Simulation summary

compound & symmetry & case & theory & result \\
\hline
AlB2N2P & I-4m2 & at 10 GPa & GGA-PBEsol & volume 8.9 Å³/atom \\
In4 O8 Si1 & C2/m & - & GGA-PBEsol & shear modulus (Hill average) 42.15 GPa; Young's modulus (Hill average) 105.8 GPa; Poisson's ratio (Hill average) 0.255; longitudinal speed of sound in a polycrystal 4.600 km/s; transverse speed of sound in a polycrystal 2.637 km/s \\